Na2BiOF5 (space group No. 107)
functional: DFT-LDA
computed E_gap: 1.9 eV

CaLu2AlO (space group No. 123)
functional: HSE06 hybrid DFT
density of electronic states g(E) within roughly 0.2 eV on either side of the Fermi level: 0.404 states/eV per atom
arithmetic mean of the Voigt and Reuss shear moduli: 55.85 GPa
Hill-averaged Young's modulus: 134.4 GPa
elastic tensor component C11: 152.7 GPa
elastic tensor component C12: 58.71 GPa
elastic tensor component C13: 32.10 GPa

Mg2Ga2O5 (space group No. 160)
functional: GGA-PBEsol
average electron effective mass: 0.26 mₑ

diindium selenide (In2Se) (space group No. 164), (11-20) biaxial strain, ε = -1%
functional: TM
volume: 25 Å3/atom